Computed values

When Ta3Ga (P4/mmm) is calculated with RPA@r2SCAN, the formation energy is -0.19 eV/atom.
We ran DFT-r2SCAN on Bi<sub>2</sub>Te<sub>2</sub>O<sub>7</sub> (No. 12) (+1% strain applied along the [100] axis) and found that its unit-cell edge length a is 8.244 Å, its b lattice parameter is 7.828 Å, its lattice parameter c is 5.807 Å, its D<sub>calc</sub> is 7.037 g/cm3, its mean NN distance is 2.014 Å and its minimum distance from Te to its nearest neighbors is 1.896 Å.
When Ag3TaSSe3 (R3m) (-2.25% biaxial strain in the (0001) plane, other dimensions held) is calculated with DFT-r2SCAN, the static ε<sub>r</sub> is 5.4.
We ran optB88-vdW on Mo<sub>6</sub>V<sub>4</sub>TiZr (No. 12) and found that its density of states within about 0.4 eV of the Fermi energy is 1.059 states/eV per atom.
When Rb<sub>2</sub>CsP (No. 225) is calculated with DFT-r2SCAN, the lowest Γ-point phonon frequency excluding acoustic modes (imaginary reported as negative) is 60.58 cm^-1.
We ran PET-MAD-S 1.6 (machine-learned potential) on Zn<sub>3</sub>Cd<sub>4</sub>S<sub>5</sub>Te<sub>2</sub> (No. 160) (under 1.5 GPa) and found that its lowest Γ-point phonon frequency excluding acoustic modes (imaginary reported as negative) is 17.88 cm^-1.
When Sn4S3Te (C2/m) is calculated with DFT-PBEsol, the Hill-averaged shear modulus G<sub>H</sub> is 28.67 GPa, the Young's modulus E in the Hill approximation is 73.47 GPa, the ν<sub>VRH</sub> is 0.281, the polycrystalline longitudinal elastic wave velocity v<sub>l</sub> is 4.055 km/s, the isotropic aggregate V<sub>S</sub> is 2.237 km/s and the Debye temperature from elastic constants is 252.8 K.
We ran DFT-r2SCAN on OsMgO<sub>4</sub> (No. 30) and found that its D<sub>calc</sub> is 7.261 g/cm3, its mean NN distance is 1.892 Å, its unit-cell edge length a is 5.064 Å, its b lattice parameter is 4.529 Å and its average distance from the Os site to its 6 nearest neighbors is 1.910 Å.
When AlCd<sub>2</sub>LiSe<sub>4</sub> (No. 82) (under 8 GPa) is calculated with WC, the calculated band gap E<sub>g</sub> is 1.93 eV.
We ran DFT-r2SCAN on Cu<sub>6</sub>MoTi (No. 123) and found that its density of states within about 0.2 eV of the Fermi energy is 0.526 states/eV per atom.
When WTiHfC<sub>2</sub> (No. 160) is calculated with HSEsol, the density of states within about 0.2 eV of the Fermi energy is 0.199 states/eV per atom.
When Al<sub>4</sub>RuZr<sub>5</sub> (No. 123) is calculated with DFT-PBEsol, the atomic volume is 18.5 Å³/atom.
We ran DFT-PBEsol on InSeO3F (P21/m) and found that its hole eff. mass (directional harmonic avg.) is 1.335 m₀.
We ran DFT-r2SCAN on Zn<sub>4</sub>Se<sub>3</sub>Te (No. 160) and found that its D<sub>calc</sub> is 5.379 g/cm3, its mean NN distance is 2.472 Å, its unit-cell edge length a is 4.089 Å, its lattice parameter c is 40.03 Å and its average distance from the Zn site to its 4 nearest neighbors is 2.505 Å.
We ran DFT-r2SCAN on Cd4TeSe3 (P-43m) and found that its highest phonon frequency at q = 0 for the cell used in the calculation is 174.5 cm^-1 and its mixing enthalpy with respect to F-43m CdTe and F-43m CdSe is 11.37 meV atom⁻¹.
When Zr2Ir3Cd2 (R-3m) (+2.4% uniaxial strain along [1-100], other dimensions held) is calculated with rMS-RPBEl, the calculated band gap E<sub>g</sub> is 0.00 eV.
We ran DFT-r2SCAN on Ga<sub>3</sub>La<sub>2</sub>Ba (No. 123) (keeping the CaLa<sub>2</sub>Ga<sub>3</sub> lattice) and found that its lowest Γ-point phonon frequency excluding acoustic modes (imaginary reported as negative) is 62.01 cm^-1.
When barium manganate(V) (Ba<sub>3</sub>Mn<sub>2</sub>O<sub>8</sub>) (No. 166) is calculated with DFT-HSE06, the formation energy is -2.21 eV/atom.
When TaTl<sub>2</sub>CsO<sub>4</sub> (No. 8) is calculated with DFT-r2SCAN, the hole eff. mass (directional harmonic avg.) is 1.436 m₀.
When Sn<sub>2</sub>Ag (No. 225) (+1.6% biaxial strain parallel to (111)) is calculated with HSEsol (remark: without LO-TO splitting), the highest-frequency Γ mode without LO–TO splitting is 130 cm^-1.
We ran SevenNet-l3i5+D3(BJ) (machine-learned potential) on Zr<sub>2</sub>CaTeO<sub>8</sub> (No. 65) and found that its atomic volume is 13.1 Å³/atom.
When PdBaO<sub>3</sub> (No. 186) is calculated with DFT-PBEsol, the lowest Γ-point phonon frequency excluding acoustic modes (imaginary reported as negative) is 82.31 cm^-1.
When GeTe (R3m) is measured, the optical gap is 0.8 eV (crystalline, approximate absorption edge, probably Burstein-shifted above the true gap). We ran r2SCAN0 on germanium monotelluride (GeTe) (No. 87) and found that its calculated band gap E<sub>g</sub> is 1.35 eV.
When In<sub>2</sub>MgSiO<sub>6</sub> (No. 148) is calculated with SCAN+rVV10, the formation energy is -2.42 eV/atom.